Computed values

Co2NiAl9 (Immm) / DFT (r2SCAN) / number of 3d electrons per cobalt atom in filled states 8.1 / EF-referenced center of mass of the occupied Co 3d partial DOS -2.02 eV / number of 3d electrons per nickel atom in filled states 8.9 / EF-referenced center of mass of the occupied Ni 3d partial DOS -3.03 eV / number of 3p electrons per aluminum atom in filled states 2.2 / EF-referenced center of mass of the occupied Al 3p partial DOS -4.25 eV
CaAg2Ge2 (P4/nmm) / DFT (r2SCAN) / electric field gradient (EFG) Vzz at calcium nuclei 1.19 ×10²¹ V/m² / Ca-site field-gradient asymmetry parameter 0.00 / magnitude of e²qQ/h at the Ca site 1.18 MHz / position of the highest-frequency peak in the calcium NQR spectrum 0.252 MHz